Simulation summary

r²SCAN+rVV10 run on In2Si2O7 (C2/m) finished: D_calc = 5.05 g/cm3, energy above the convex hull of competing phases = -27 meV atom⁻¹, cohesive energy Ec = 5.73 eV atom⁻¹; vs experiment: density = 5112 kg/m³
r²SCAN+rVV10 run on SnGeSe2 (R-3m) finished: D_calc = 5.98 g/cm3, energy above the convex hull of competing phases = 69 meV atom⁻¹, cohesive energy Ec = 3.52 eV atom⁻¹, total density of states (TDOS) at EF = 0.01 per eV per atom
r2SCAN run on CuNbCl6 (R3) finished: D_calc = 3.07 g/cm3, cohesive energy Ec = 3.53 eV atom⁻¹
r2SCAN run on Li2AuBi (Cmcm) finished: D_calc = 8.23 g/cm3, energy above the convex hull of competing phases = 33 meV atom⁻¹, cohesive energy Ec = 2.68 eV atom⁻¹, total density of states (TDOS) at EF = 0.04 per eV per atom
r²SCAN+rVV10 run on K2GeCl6 (P-3m1) finished: D_calc = 2.65 g/cm3, energy above the convex hull of competing phases = 39 meV atom⁻¹, cohesive energy Ec = 3.16 eV atom⁻¹
r²SCAN+rVV10 run on InGaSe2 (Pmn21) finished: D_calc = 5.77 g/cm3, energy above the convex hull of competing phases = 69 meV atom⁻¹, cohesive energy Ec = 3.37 eV atom⁻¹
r²SCAN+rVV10 run on Rb2LiSbCl6 (Fm-3m) finished: D_calc = 3.13 g/cm3, cohesive energy Ec = 3.20 eV atom⁻¹
PBEsol run on LiMg3 (Fm-3m) finished: D_calc = 1.56 g/cm3, total density of states (TDOS) at EF = 0.32 per eV per atom
r²SCAN+rVV10 run on Mn2ZnAs2 (P-4m2) finished: D_calc = 5.46 g/cm3, energy above the convex hull of competing phases = 44 meV atom⁻¹, cohesive energy Ec = 3.27 eV atom⁻¹
r²SCAN+rVV10 run on NaInGeTe4 (I-4) finished: D_calc = 4.91 g/cm3, energy above the convex hull of competing phases = 32 meV atom⁻¹, cohesive energy Ec = 2.97 eV atom⁻¹
r2SCAN run on Ca3Pt (Cmcm) finished: D_calc = 4.26 g/cm3, energy above the convex hull of competing phases = 11 meV atom⁻¹, cohesive energy Ec = 3.62 eV atom⁻¹, total density of states (TDOS) at EF = 0.46 per eV per atom
r2SCAN run on YTe (P63/mmc) finished: D_calc = 6.05 g/cm3, cohesive energy Ec = 4.73 eV atom⁻¹, total density of states (TDOS) at EF = 0.621 per eV per atom
r²SCAN+rVV10 run on La2CoSn4 (Amm2) finished: D_calc = 7.37 g/cm3, energy above the convex hull of competing phases = 9 meV atom⁻¹, cohesive energy Ec = 4.55 eV atom⁻¹, total density of states (TDOS) at EF = 0.42 per eV per atom
r2SCAN run on Sc6Rh30Ge19 (Pm) finished: D_calc = 9.25 g/cm3, energy above the convex hull of competing phases = 68 meV atom⁻¹, cohesive energy Ec = 5.42 eV atom⁻¹, total density of states (TDOS) at EF = 0.41 per eV per atom
r2SCAN run on Yb2Hg (Pnma) finished: D_calc = 10.74 g/cm3, energy above the convex hull of competing phases = -28 meV atom⁻¹, cohesive energy Ec = 1.97 eV atom⁻¹, total density of states (TDOS) at EF = 1.31 per eV per atom
r²SCAN+rVV10 run on ThB2C (R-3m) finished: D_calc = 8.94 g/cm3, energy above the convex hull of competing phases = -8 meV atom⁻¹, cohesive energy Ec = 7.27 eV atom⁻¹, total density of states (TDOS) at EF = 0.17 per eV per atom
r2SCAN run on Pr4Sc5Rh7O24 (P21) finished: D_calc = 6.86 g/cm3, energy above the convex hull of competing phases = 44 meV atom⁻¹
r2SCAN run on Ga2UO6 (P-31m) finished: D_calc = 7.83 g/cm3, energy above the convex hull of competing phases = 35 meV atom⁻¹, cohesive energy Ec = 5.69 eV atom⁻¹
r²SCAN+D4 run on alpha-HfNCl finished: D_calc = 6.45 g/cm3, energy above the convex hull of competing phases = 28 meV atom⁻¹
r2SCAN run on Li4Au2InSn (P-4m2) finished: D_calc = 8.00 g/cm3, energy above the convex hull of competing phases = -1 meV atom⁻¹, cohesive energy Ec = 2.89 eV atom⁻¹, total density of states (TDOS) at EF = 0.26 per eV per atom
r²SCAN+rVV10 run on Th3P4-type La3Se4 finished: D_calc = 6.55 g/cm3, energy above the convex hull of competing phases = 6 meV atom⁻¹, cohesive energy Ec = 5.68 eV atom⁻¹, total density of states (TDOS) at EF = 0.94 per eV per atom
r²SCAN+rVV10 run on LaRuCN (Pmmm) finished: D_calc = 7.69 g/cm3, cohesive energy Ec = 6.21 eV atom⁻¹, total density of states (TDOS) at EF = 0.421 per eV per atom
r2SCAN run on Li3Pt3H4 (P-3m1) finished: D_calc = 10.60 g/cm3, energy above the convex hull of competing phases = 68 meV atom⁻¹, cohesive energy Ec = 3.54 eV atom⁻¹, total density of states (TDOS) at EF = 0.15 per eV per atom
PBEsol run on AgCdAl8 (R3m) finished: D_calc = 4.34 g/cm3, total density of states (TDOS) at EF = 0.34 per eV per atom